First-principles data

We ran PBEsol on Sc4GaC2Sb [P-6m2] and found that its ΔH_f is -0.69 eV/atom.

When orthorhombic Al3InP2As2 [Cmm2, #35] is calculated with HSE06, the calculated min. direct gap is 1.994 eV.

We ran optB88-vdW on tetragonal Ga2Ni2Sr [I4/mmm, #139] (remark: doubtful: it includes the strain energy of another functional's geometry) and found that its ΔH_f is -0.44 eV/atom.

We ran optB88-vdW on orthorhombic CsBH2F2 [Imm2, #44] and found that its calculated bandgap energy is 5.06 eV.

We ran LDA on monoclinic SiSSe [P2_1/c, #14] (+2% strain along the [001] axis, no transverse cell relaxation) (remark: doubtful) and found that its hole effective mass (harmonic mean over directions) is 1.436 mₑ.

When trigonal Ti2NbSiC4 [P3m1, #156] is calculated with MACE-MPA-0 (machine-learned potential), the G_Hill is 51.15 GPa, the aggregate Young's modulus Y (VRH) is 138.1 GPa, the second-order elastic constant C11 is 240.8 GPa, the second-order elastic constant C12 is 135.6 GPa, the second-order elastic constant C13 is 106.1 GPa and the second-order elastic constant C33 is 212.6 GPa.

We ran HSE06 on monoclinic HfAu2Rb2Te4 [C2/m, #12] (remark: doubtful: it includes the strain energy of another functional's geometry) and found that its ΔH_f is -0.77 eV/atom.

We ran HSE06 on delafossite GaCuO2 (+1.5% strain along the [11-20] axis, no transverse cell relaxation) and found that its average distance from each atom to its closest neighbor is 1.895 Å, its minimum first-shell coordination distance d_min of Cu is 1.863 Å and its d_max from Cu to its first coordination shell is 1.863 Å.

When Ga2AsBi [I-42d] (at 1.5 GPa) is calculated with SOGGA11-X (remark: doubtful: the k-mesh, or the interpolation on it, may be too coarse), the mean atomic volume is 26.4 A^3/atom.

We ran r²SCAN on δ-WN [P-6m2] (+4.5% shear strain between [0001] and [1-100]) and found that its average distance from each atom to its closest neighbor is 2.146 Å, its minimum first-shell coordination distance d_min of W is 2.146 Å and its d_max from W to its first coordination shell is 2.245 Å.

When hexagonal LiICl2 [P6_3/mmc, #194] is calculated with PBEsol (remark: without LO-TO splitting), the ω_max(Γ) is 299 1/cm.

We ran PET-OMat-S (machine-learned potential) on Ta4Ru5Al [P4/mmm] and found that its G_Hill is 73.73 GPa, its aggregate Young's modulus Y (VRH) is 200.1 GPa, its second-order elastic constant C11 is 337.7 GPa, its second-order elastic constant C12 is 181.9 GPa, its second-order elastic constant C13 is 195.1 GPa and its second-order elastic constant C33 is 286.5 GPa.

When tetragonal O [P4_2/mnm, #136] (P = 4.5 GPa) is calculated with LDA, the max. atomic spin moment m_s is 0.622 Bohr magnetons.

When C5FeO5 [C2/c] (+2% biaxial strain in the (001) plane) is calculated with GW (G0W0 from r2SCAN), the calculated bandgap energy is 6.40 eV.

We ran r²SCAN on rhombohedral NbLiS3 [R-3, #148] and found that its CBM effective mass is 1.05 mₑ.

We ran GW (G0W0 from r2SCAN) on orthorhombic ordered Ge0.25Si0.75O2 [Cmmm, #65] and found that its calculated bandgap energy is 7.04 eV.